{"formula": "8-formula-unit SrTiO3 perovskite supercell with 2 Na substituted for Sr and 2 Nb for Ti", "case": "single SQS, zero stress, space group P1, pseudocubic axes with a ≤ b ≤ c", "xc": "PBEsol on r2SCAN+rVV10 geometries", "remark": "not checked against measurements; functionals give different space groups", "⟨Z*aa⟩ of Na [e]": 1.16, "mean Na BEC along b [e]": 1.13, "average c-axis Born charge of sodium [e]": 1.16, "⟨Z*aa⟩ of Sr [e]": 2.51, "mean Sr BEC along b [e]": 2.53, "average c-axis Born charge of strontium [e]": 2.53}